rev-vdW-DF2//r2SCAN+rVV10 gives the reaction Ga(acnac)* + Hacnac(g) → Ga(acnac)2* + H* (on O) (acnac = 4-iminopent-2-en-2-olate) at a top Ga atom (originally bonded to 3 O) on bare beta-Ga2O3(010) (A = 1.37 nm² per surface cell) (remark: not checked against measurements; the surface is metastable, as it has a lower form) a reaction energy of the ligand's uptake of -1.83 eV. RPBE//r2SCAN+rVV10 predicts that the reaction HfBr2* + F* + SiBr4(g) → HfBr3* + SiFBr3(g) at a top Hf atom (originally bonded to 6 F; already out on the surface, 6.3 Å from its lattice site) on F-covered monoclinic HfO2(-111), 18.3 F atoms/nm² (rebuilt surface geometry, in-plane cell area 1.31 nm²) (remark: not checked against measurements; the surface has many rebuilt forms, and lower ones may exist; the surface is metastable, as it has a lower form) has a reaction energy of the ligand's uptake of -0.08 eV. optB86b-vdW gives bilayer BN (0° twist, sliding from Ab Bc to Ab Ca) (at 4 GPa vertical pressure, sites listed from the bottom up, capitals for anions) (remark: not checked against measurements) a peak interlayer shear stress of 581 MPa. r2SCAN ΔSCF on r2SCAN+rVV10 geometries predicts that a surface O atom (bonded to 2 Al, and to V of the adsorbate; accepting an H bond from O; level with the adsorbate-free surface's top heavy atom) beside the adsorbed product of the step O-H* + VOCl3 → O-VOCl2* + HCl on hydroxylated α-Al2O3(0001) slab carrying 15.3 bridging OH groups per square nanometer of surface (surface coverage 0.73 nm⁻²) (remark: its lab check passed, but had no case like this; the product may have lower forms) has a core-level O 1s binding energy (from the vacuum level of the adsorbate-free surface, calibrated to one measured line) of 534.37 eV, a core-level O 1s binding-energy shift (relative to the substrate's own line) of 0.13 eV, an initial-state part of the O 1s shift (relative to the substrate's own line) of 0.83 eV and a final-state (screening) part of the O 1s shift (relative to the substrate's own line) of -0.70 eV. r2SCAN+rVV10 gives the etch step (*Si)SiF3 + Cl(g) → *Si• + SiClF3(g) (Cl• breaking the last Si-Si back bond; once the site has reacted with 2 F2) on Si(110), with one F on each top Si atom (1.25 nm² cell) a Si-Cl distance at the transition state (a bond that the reaction forms) of 2.74 Å, a Si-Si distance at the transition state (a bond that the reaction breaks) of 2.41 Å and a lower bound on the transition state's imaginary frequency of 225 cm-1. HSE06 gives P on Si's site next to P on Si's site in Si2N2O in Cmc21 (charge +1, spin 1/2, about C1 symmetry, nucleus: N with 1 P at 1.67 Å and 2 Si at 1.75 Å, 1.67 Å from the atom with the most spin) (remark: this charge is never the stable one) a principal ¹⁴N hyperfine value (smallest in size) of 25.6 MHz, a principal ¹⁴N hyperfine value (middle in size) of 26.0 MHz, a principal ¹⁴N hyperfine value (largest in size) of 36.4 MHz and a core-polarization part of the isotropic ¹⁴N hyperfine coupling of -2.72 MHz. RPBE on r2SCAN+rVV10 geometries predicts that one Cd atom on free-standing monolayer 1H-MoTe2 with two Te vacancies, one in each face and as close as they can be (remark: not checked against measurements; may not be converged; a trap on the path costs more to leave) has a barrier to pass through the sheet from where it lands of 0.85 eV. ωB97M-V//ωB97X-D3(BJ) gives the gas-phase ligand exchange Ru(CH3)Cp(CO)2 + GeH4 → RuHCp(CO)2 + GeH3CH3 (remark: not checked against measurements; part of the path wasn't followed, so the barrier may be higher; a far lower saddle may exist) a transition-state enthalpy at 298 K (relative to the separated reactants, singlet path, step 2 of 2) of 184.6 kJ/mol. rev-vdW-DF2 gives Ir substituting for one Cu atom at a depth of 3.7 Å in Cu(110) (remark: this method missed its lab check on pure metals) a substitution energy (Ir taken from solid Ir, Cu returned to solid Cu) of 0.23 eV. optB88-vdW//rev-vdW-DF2 gives the reaction RuCl2(CO)3* → RuCl(CO)3* + Cl* on Ru(0001) precovered with 3.9 C2H5 per nm² (1.02 nm² cell) (remark: the same calculation in rev-vdW-DF2 missed its lab check on clean surfaces' barriers; the saddle has no imaginary mode on a rigid slab; the layer rearranges into a higher form than its reference, and a lower one may exist) an activation barrier from the adsorbed reactant of 0.32 eV, an energy of the transition state relative to the gas-phase reactant of -4.03 eV and an energy of the transition state less that on the clean surface, both relative to the gas of 0.69 eV. binary-encounter-Bethe (BEB) theory on Hartree-Fock orbitals with an ωB97M-V threshold predicts that gaseous Ni(CO)3(PF3) (name: tricarbonyl(trifluorophosphine)nickel) (remark: not checked against measurements; its ionization threshold is unsure) has an electron-impact ionization rate coefficient (Maxwellian electrons, kT = 2 eV) of 1.6e-16 m³/s, an electron-impact ionization rate coefficient (Maxwellian electrons, kT = 3 eV) of 1.3e-15 m³/s and an electron-impact ionization rate coefficient (Maxwellian electrons, kT = 5 eV) of 9.4e-15 m³/s. transition-state theory with Eckart tunneling on ωB97M-V//ωB97X-D3(BJ) predicts that the gas-phase formation of MoH2F4 and SiH3F from MoHF5 and SiH4 via ligand exchange (remark: not checked against measurements; a lower saddle may exist) has a log10 of the reaction probability per collision (100 °C, high-pressure limit) of -12.5, a log10 of the reaction probability per collision (200 °C, high-pressure limit) of -10.7, a log10 of the reaction probability per collision (300 °C, high-pressure limit) of -9.5 and a log10 of the reaction probability per collision (400 °C, high-pressure limit) of -8.7.